First-principles data

PBEsol on r2SCAN geometries gives vacancy-assisted zinc migration in Ru2Al3 (I4/mmm) (substitutional on the Al site, paired with V_Al) (remark: not checked against measurements) a solute-vacancy binding energy (positive if they attract) of -0.02 eV.